Simulation summary

crystal	symmetry	system	method	remark	oxygen 1s core-electron binding energy minus its value at the same site in the defect-free lattice [eV]	O 1s BE shift referenced to the mean over O sites in the pristine host [eV]	initial-state contribution to the O 1s core-level shift relative to the same site in the perfect crystal [eV]	core-hole screening component of the oxygen 1s XPS chemical shift vs. the same crystallographic site in the defect-free crystal [eV]
monoclinic ZrO2	P21/c	F on O's site next to Hf on Zr's site, charge +1, on the O site with 3 Zr at 2.05 to 2.16 Å, atom: O with 1 Hf at 2.07 Å and 3 Zr at 2.16 to 2.29 Å, 2.1 Å from the defect	r2SCAN ΔSCF	such values missed their lab check	0.38	0.60	0.30	0.08